DFT results

According to HSE06 (partly with r²SCAN force constants) + T-matrix and Boltzmann transport, a Pt interstitial defect in 3C-SiC [F-43m] (charge state +2, free-carrier scattering neglected, defect concentration 1 × 10²⁰ cm⁻³) (remark: the same calculation in r2SCAN missed its lab check on dopants that give free carriers; the defect's scattering is probably a little low; may not be converged in the phonon mesh; from a small supercell, whose images affect the defect strongly) has a lattice thermal conductivity at 300 K with a boundary scattering length of 20 nm of 27.2 W/(m K), a lattice thermal conductivity at 300 K with a boundary scattering length of 100 nm of 53.1 W/(m K) and a lattice thermal conductivity at 300 K with a boundary scattering length of 1000 nm of 75.4 W/(m K). According to HSE06 (partly with r²SCAN force constants) + T-matrix and Boltzmann transport, substitutional Sr on the Si site in zinc-blende GeSi (ordered structure, neutral defect, Sr relaxed off-site, resembling an interstitial–vacancy pair) (remark: the same calculation in r2SCAN missed its lab check; rough, as its electronic state depends on the k-points; the real, disordered material conducts heat much less well; rough, as an atom is too loosely held to be harmonic) has a 300 K lattice thermal conductivity at a defect density of 1E17 cm-3 of 131 W/(m K), a κL at 300 K with 1 × 10¹⁸ defects/cm³ of 118 W/(m K), a lattice thermal conductivity (LTC) with 1 × 10^19 defects/cm^3 at T = 300 K of 74.7 W/(m K) and a lattice thermal conductivity at 300 K for a defect concentration of 1 × 10²⁰ cm⁻³ of 27.1 W/(m K). At the PBEsol (partly with r²SCAN force constants) + T-matrix and Boltzmann transport level, substitutional P on the Te site in ZnTe [F-43m] (charge state -1, free-carrier scattering neglected, defect concentration 1 × 10²⁰ cm⁻³) (remark: the same calculation in r2SCAN missed its lab check on dopants that give free carriers; the defect's scattering is probably a little low) shows a κ_lat at 300 K with the defect modeled as a pure force-constant perturbation of 19.7 W/(m K). At the PBEsol (partly with r²SCAN force constants) + T-matrix and Boltzmann transport level, a Cl interstitial defect in cubic BN (charge state +1, free-carrier scattering neglected, defect concentration 1 × 10²⁰ cm⁻³) (remark: the same calculation in r2SCAN missed its lab check on dopants that give free carriers; the defect's scattering is probably a little low; may not be converged in the phonon mesh; from a small supercell, whose images affect the defect strongly; rough, as an atom is too loosely held to be harmonic; rough, as its distortion may be an artifact of one k-point) shows a lattice thermal conductivity at 300 K with a boundary scattering length of 20 nm of 52.4 W/(m K), a lattice thermal conductivity at 300 K with a boundary scattering length of 100 nm of 116 W/(m K) and a lattice thermal conductivity at 300 K with a boundary scattering length of 1000 nm of 187 W/(m K). At the HSE06 (partly with r²SCAN force constants) + T-matrix and Boltzmann transport level, a B interstitial defect in rutile GeO2 [P42/mnm] (q = +3, defect density 1×10²⁰ cm⁻³, without phonon-carrier scattering, orientational average) (remark: the same calculation in r2SCAN missed its lab check on dopants that give free carriers; the defect's scattering is probably a little low) shows a κL (300 K, massless defect, IFC perturbation only) of 37.8 W/(m K). According to HSE06 (partly with r²SCAN force constants) + T-matrix and Boltzmann transport, substitutional vanadium on the Si site in β-Si3N4 (q = +1, defect density 1×10²⁰ cm⁻³, without phonon-carrier scattering, orientational average) (remark: the same calculation in r2SCAN missed its lab check on dopants that give free carriers; the defect's scattering is probably a little low; this method makes the pure crystal's conductivity far too high) has a lattice thermal conductivity at 300 K with a boundary scattering length of 20 nm of 20.2 W/(m K), a lattice thermal conductivity at 300 K with a boundary scattering length of 100 nm of 43.2 W/(m K) and a lattice thermal conductivity at 300 K with a boundary scattering length of 1000 nm of 82.0 W/(m K). According to HSE06 (partly with r²SCAN force constants) + T-matrix and Boltzmann transport, substitutional Gd on the Zn site in ZnInGaO4 [R3m] (ordered cell, q = +1, no phonon-electron scattering, n_def = 1e20 cm⁻³, isotropic average) (remark: the same calculation in r2SCAN missed its lab check on dopants that give free carriers; the defect's scattering is probably a little low; the real, disordered material conducts heat much less well) has a lattice thermal conductivity at 300 K with a boundary scattering length of 20 nm of 4.97 W/(m K), a lattice thermal conductivity at 300 K with a boundary scattering length of 100 nm of 7.80 W/(m K) and a lattice thermal conductivity at 300 K with a boundary scattering length of 1000 nm of 11.8 W/(m K). At the r²SCAN + T-matrix and Boltzmann transport level, interstitial Fe in wurtzite GaN [P63mc] (charge +2, 4 unpaired electrons, no free-carrier scattering, 1e20 defects/cm³, averaged over directions) (remark: this method missed its lab check on dopants that give free carriers; the defect's scattering is probably a little low; leaves out scattering by the defect's spin or reorientation) shows a lattice thermal conductivity at 300 K with a boundary scattering length of 20 nm of 14.0 W/(m K), a lattice thermal conductivity at 300 K with a boundary scattering length of 100 nm of 26.8 W/(m K) and a lattice thermal conductivity at 300 K with a boundary scattering length of 1000 nm of 47.1 W/(m K). At the HSE06 (partly with r²SCAN force constants) + T-matrix and Boltzmann transport level, a Si interstitial defect in cubic In2O3 (charge state +4, free-carrier scattering neglected, defect concentration 1 × 10²⁰ cm⁻³) (remark: the same calculation in r2SCAN missed its lab check on dopants that give free carriers; the defect's scattering is probably a little low) shows a κL (300 K, massless defect, IFC perturbation only) of 8.18 W/(m K). According to HSE06 (partly with r²SCAN force constants) + T-matrix and Boltzmann transport, interstitial Pt in wurtzite AlN [P63mc] (neutral, averaged over directions) (remark: the same calculation in r2SCAN missed its lab check) has a 300 K lattice thermal conductivity at a defect density of 1E17 cm-3 of 337 W/(m K), a κL at 300 K with 1 × 10¹⁸ defects/cm³ of 314 W/(m K), a lattice thermal conductivity (LTC) with 1 × 10^19 defects/cm^3 at T = 300 K of 219 W/(m K) and a lattice thermal conductivity at 300 K for a defect concentration of 1 × 10²⁰ cm⁻³ of 77.0 W/(m K). According to r²SCAN + T-matrix and Boltzmann transport, an O interstitial defect in wurtzite InN (1 × 10²⁰ cm⁻³ defects in the +1 charge state, 1 unpaired electron each, excluding scattering by free carriers) (remark: this method missed its lab check on dopants that give free carriers; the defect's scattering is probably a little low; leaves out scattering by the defect's spin or reorientation; rough, as an atom is too loosely held to be harmonic) has an in-plane (⊥ c) lattice thermal conductivity at 300 K of 54.4 W/(m K) and a κL ∥ c at 300 K of 57.1 W/(m K). At the HSE06 (partly with r²SCAN force constants) + T-matrix and Boltzmann transport level, substitutional Mo on the Ga site in β-Ga2O3 [C2/m] (tetrahedrally coordinated Ga site, q = +1, 2 unpaired spins, no phonon–free-carrier scattering, defect density 1×10^20 cm^-3, orientationally averaged) (remark: the same calculation in r2SCAN missed its lab check on dopants that give free carriers; leaves out scattering by the defect's spin or reorientation) shows a lattice thermal conductivity at 300 K with defect scattering from the mass difference only of 16.0 W/(m K). According to r²SCAN + T-matrix and Boltzmann transport, Ba on C's site in C [Fd-3m] (charge -2, no free-carrier scattering) (remark: this method missed its lab check on dopants that give free carriers; rough, as it's largely extrapolated to long waves) has a lattice thermal conductivity at 300 K for a defect concentration of 1 × 10²¹ cm⁻³ of 81.7 W/(m K). According to HSE06 (partly with r²SCAN force constants) + T-matrix and Boltzmann transport, substitutional Ni in diamond cubic Si [Fd-3m] (net charge: -1, unpaired electrons: 1, free-carrier scattering omitted) (remark: the same calculation in r2SCAN missed its lab check on dopants that give free carriers; leaves out scattering by the defect's spin or reorientation; rough, as its electronic state depends on the k-points) has a 300 K lattice thermal conductivity at a defect density of 1E17 cm-3 of 170 W/(m K), a κL at 300 K with 1 × 10¹⁸ defects/cm³ of 150 W/(m K), a lattice thermal conductivity (LTC) with 1 × 10^19 defects/cm^3 at T = 300 K of 96.6 W/(m K) and a lattice thermal conductivity at 300 K for a defect concentration of 1 × 10²⁰ cm⁻³ of 35.2 W/(m K). At the PBEsol (partly with r²SCAN force constants) + T-matrix and Boltzmann transport level, a Co interstitial defect in zinc-blende BP [F-43m] (q = +1, 2 unpaired spins, without phonon-carrier scattering) (remark: the same calculation in r2SCAN missed its lab check on dopants that give free carriers; leaves out scattering by the defect's spin or reorientation; from a small supercell, whose images affect the defect strongly) shows a 300 K lattice thermal conductivity at a defect density of 1E17 cm-3 of 492 W/(m K), a κL at 300 K with 1 × 10¹⁸ defects/cm³ of 464 W/(m K), a lattice thermal conductivity (LTC) with 1 × 10^19 defects/cm^3 at T = 300 K of 352 W/(m K), a lattice thermal conductivity at 300 K for a defect concentration of 1 × 10²⁰ cm⁻³ of 180 W/(m K) and a lattice thermal conductivity at 300 K for a defect concentration of 1 × 10²¹ cm⁻³ of 62.5 W/(m K). According to PBEsol (partly with r²SCAN force constants) + T-matrix and Boltzmann transport, substitutional Cu on the Zn site in wurtzite ZnO (q = +1, 2 unpaired e⁻, directional avg., excl. free-carrier scattering) (remark: the same calculation in r2SCAN missed its lab check on dopants that give free carriers; the defect's scattering is probably a little low; leaves out scattering by the defect's spin or reorientation; the change in the bonds probably reaches beyond the atoms calculated; from a small supercell, whose images affect the defect strongly; sensitive to a small gap between the defect's levels) has a 300 K lattice thermal conductivity at a defect density of 1E17 cm-3 of 46.4 W/(m K), a κL at 300 K with 1 × 10¹⁸ defects/cm³ of 46.2 W/(m K), a lattice thermal conductivity (LTC) with 1 × 10^19 defects/cm^3 at T = 300 K of 44.8 W/(m K), a lattice thermal conductivity at 300 K for a defect concentration of 1 × 10²⁰ cm⁻³ of 36.3 W/(m K) and a lattice thermal conductivity at 300 K for a defect concentration of 1 × 10²¹ cm⁻³ of 18.1 W/(m K). At the PBEsol (partly with r²SCAN force constants) + T-matrix and Boltzmann transport level, a F interstitial defect in monoclinic HfO2 (q = -1, defect density 1×10²⁰ cm⁻³, without phonon-carrier scattering, orientational average) (remark: the same calculation in r2SCAN missed its lab check on dopants that give free carriers; the defect's scattering is probably a little low; the host's anharmonic force constants fit less well than usual) shows a lattice thermal conductivity at 300 K with a boundary scattering length of 20 nm of 4.64 W/(m K), a lattice thermal conductivity at 300 K with a boundary scattering length of 100 nm of 6.90 W/(m K) and a lattice thermal conductivity at 300 K with a boundary scattering length of 1000 nm of 9.44 W/(m K). According to HSE06 (partly with r²SCAN force constants) + T-matrix and Boltzmann transport, Sn on As's site in zinc-blende GaAs [F-43m] (charge +1, 2 unpaired electrons, no free-carrier scattering) (remark: the same calculation in r2SCAN missed its lab check on dopants that give free carriers; the defect's scattering is probably a little low; leaves out scattering by the defect's spin or reorientation; rough, as its electronic state depends on the k-points) has a 300 K lattice thermal conductivity at a defect density of 1E17 cm-3 of 46.1 W/(m K), a κL at 300 K with 1 × 10¹⁸ defects/cm³ of 45.5 W/(m K), a lattice thermal conductivity (LTC) with 1 × 10^19 defects/cm^3 at T = 300 K of 40.6 W/(m K), a lattice thermal conductivity at 300 K for a defect concentration of 1 × 10²⁰ cm⁻³ of 25.4 W/(m K) and a lattice thermal conductivity at 300 K for a defect concentration of 1 × 10²¹ cm⁻³ of 10.3 W/(m K). According to PBEsol (partly with r²SCAN force constants) + T-matrix and Boltzmann transport, substitutional Cr on the In site in zinc-blende InP [F-43m] (charge state 0, 3 unpaired spins, defect concentration 1e20 cm⁻³) (remark: the same calculation in r2SCAN missed its lab check; leaves out scattering by the defect's spin or reorientation; rough, as its electronic state depends on the k-points; sensitive to a small gap between the defect's levels) has a lattice thermal conductivity at 300 K with defect scattering from the mass difference only of 33.9 W/(m K) and a κ_lat at 300 K with the defect modeled as a pure force-constant perturbation of 13.2 W/(m K). According to PBEsol (partly with r²SCAN force constants) + T-matrix and Boltzmann transport, substitutional Cr on the Sn site in rutile SnO2 [P42/mnm] (charge q = 0, 2S = 2, direction-averaged) (remark: the same calculation in r2SCAN missed its lab check; leaves out scattering by the defect's spin or reorientation; sensitive to a small gap between the defect's levels) has a 300 K lattice thermal conductivity at a defect density of 1E17 cm-3 of 38.4 W/(m K), a κL at 300 K with 1 × 10¹⁸ defects/cm³ of 38.3 W/(m K), a lattice thermal conductivity (LTC) with 1 × 10^19 defects/cm^3 at T = 300 K of 37.5 W/(m K), a lattice thermal conductivity at 300 K for a defect concentration of 1 × 10²⁰ cm⁻³ of 32.0 W/(m K) and a lattice thermal conductivity at 300 K for a defect concentration of 1 × 10²¹ cm⁻³ of 17.5 W/(m K). According to r²SCAN + T-matrix and Boltzmann transport, substitutional Mo on the Al site in AlSb [F-43m] (defect conc. 1E20/cm3, q = +1, 2 unpaired e⁻, excl. free-carrier scattering) (remark: this method missed its lab check on dopants that give free carriers; leaves out scattering by the defect's spin or reorientation) has a lattice thermal conductivity at 300 K with defect scattering from the mass difference only of 39.9 W/(m K). According to HSE06 (partly with r²SCAN force constants) + T-matrix and Boltzmann transport, the O vacancy in baddeleyite (ZrO2) (3-fold O site, uncharged, 1×10²⁰ /cm³ defects, axes ordered by length, a shortest, b intermediate, c longest) (remark: the same calculation in r2SCAN missed its lab check; the change in the bonds probably reaches beyond the atoms calculated; the host's anharmonic force constants fit less well than usual; a lower structure may have been missed; this charge state may not be the stable one) has a lattice thermal conductivity along the a axis at 300 K of 9.81 W/(m K), a lattice thermal conductivity along the b axis at 300 K of 10.4 W/(m K) and a κph (⊥ ab, T = 300 K) of 8.54 W/(m K). According to PBEsol (partly with r²SCAN force constants) + T-matrix and Boltzmann transport, substitutional Ge on the Zn site in zinc-blende ZnSe (charge state +2, free-carrier scattering neglected, defect concentration 1 × 10²⁰ cm⁻³) (remark: the same calculation in r2SCAN missed its lab check on dopants that give free carriers; the change in the bonds probably reaches beyond the atoms calculated) has a lattice thermal conductivity at 300 K with defect scattering from the mass difference only of 18.1 W/(m K). According to PBEsol (partly with r²SCAN force constants) + T-matrix and Boltzmann transport, substitutional Co on the In site in zinc-blende InAs [F-43m] (q = -1, 3 unpaired spins, without phonon-carrier scattering) (remark: the same calculation in r2SCAN missed its lab check on dopants that give free carriers; the defect's scattering is probably a little low; leaves out scattering by the defect's spin or reorientation; the host's gap nearly or wholly closes in this functional) has a 300 K lattice thermal conductivity at a defect density of 1E17 cm-3 of 20.8 W/(m K), a κL at 300 K with 1 × 10¹⁸ defects/cm³ of 20.7 W/(m K), a lattice thermal conductivity (LTC) with 1 × 10^19 defects/cm^3 at T = 300 K of 19.9 W/(m K), a lattice thermal conductivity at 300 K for a defect concentration of 1 × 10²⁰ cm⁻³ of 15.6 W/(m K) and a lattice thermal conductivity at 300 K for a defect concentration of 1 × 10²¹ cm⁻³ of 8.14 W/(m K). According to r²SCAN + T-matrix and Boltzmann transport, a Cu interstitial defect in rock-salt MgO (1 × 10²⁰ cm⁻³ defects in the +2 charge state, 1 unpaired electron each, excluding scattering by free carriers) (remark: this method missed its lab check on dopants that give free carriers; the defect's scattering is probably a little low; leaves out scattering by the defect's spin or reorientation; may not be converged in the phonon mesh) has a lattice thermal conductivity at 300 K with a boundary scattering length of 20 nm of 14.0 W/(m K), a lattice thermal conductivity at 300 K with a boundary scattering length of 100 nm of 19.9 W/(m K) and a lattice thermal conductivity at 300 K with a boundary scattering length of 1000 nm of 24.4 W/(m K). At the r²SCAN + T-matrix and Boltzmann transport level, interstitial Ni in alpha-Al2O3 [R-3c] (neutral, averaged over directions) (remark: this method missed its lab check) shows a 300 K lattice thermal conductivity at a defect density of 1E17 cm-3 of 39.5 W/(m K), a κL at 300 K with 1 × 10¹⁸ defects/cm³ of 39.2 W/(m K), a lattice thermal conductivity (LTC) with 1 × 10^19 defects/cm^3 at T = 300 K of 36.6 W/(m K), a lattice thermal conductivity at 300 K for a defect concentration of 1 × 10²⁰ cm⁻³ of 25.3 W/(m K) and a lattice thermal conductivity at 300 K for a defect concentration of 1 × 10²¹ cm⁻³ of 9.87 W/(m K). At the PBEsol (partly with r²SCAN force constants) + T-matrix and Boltzmann transport level, substitutional Fe on the Al site in B3 AlP (charge state 0, 5 unpaired spins, defect concentration 1e20 cm⁻³) (remark: the same calculation in r2SCAN missed its lab check; leaves out scattering by the defect's spin or reorientation) shows a lattice thermal conductivity at 300 K with a boundary scattering length of 20 nm of 9.96 W/(m K), a lattice thermal conductivity at 300 K with a boundary scattering length of 100 nm of 20.1 W/(m K) and a lattice thermal conductivity at 300 K with a boundary scattering length of 1000 nm of 36.0 W/(m K). According to r²SCAN + T-matrix and Boltzmann transport, substitutional Ta on the Ga site in zinc-blende GaSb [F-43m] (charge state 0, 2 unpaired spins, defect concentration 1e20 cm⁻³) (remark: this method missed its lab check; leaves out scattering by the defect's spin or reorientation) has a lattice thermal conductivity at 300 K with a boundary scattering length of 20 nm of 3.64 W/(m K), a lattice thermal conductivity at 300 K with a boundary scattering length of 100 nm of 7.21 W/(m K) and a lattice thermal conductivity at 300 K with a boundary scattering length of 1000 nm of 12.8 W/(m K). At the HSE06 (partly with r²SCAN force constants) + T-matrix and Boltzmann transport level, substitutional S in diamond-cubic Ge (q = +2, without phonon-carrier scattering) (remark: the same calculation in r2SCAN missed its lab check on dopants that give free carriers; from a small supercell, whose images affect the defect strongly) shows a 300 K lattice thermal conductivity at a defect density of 1E17 cm-3 of 66.5 W/(m K), a κL at 300 K with 1 × 10¹⁸ defects/cm³ of 66.2 W/(m K), a lattice thermal conductivity (LTC) with 1 × 10^19 defects/cm^3 at T = 300 K of 64.1 W/(m K), a lattice thermal conductivity at 300 K for a defect concentration of 1 × 10²⁰ cm⁻³ of 50.6 W/(m K) and a lattice thermal conductivity at 300 K for a defect concentration of 1 × 10²¹ cm⁻³ of 24.3 W/(m K).